crystal & symmetry & functional & optimally tuned α_SR [%] & WF spread Ω for the orbital used to tune the hybrid [Å²] \\
\hline
CrVO4-type indium(III) phosphate & - & an optimally tuned hybrid (PBE-based) & 33.9 & 0.89 \\
delafossite copper(I) aluminate & R-3m & an optimally tuned hybrid (PBE-based) & 26.0 & 0.90 \\
GaTeI & Pnma & an optimally tuned hybrid (PBE-based) & 43.8 & 2.45 \\
OsSi2P4 & Cm & an optimally tuned hybrid (PBE-based) & 9.4 & 2.47 \\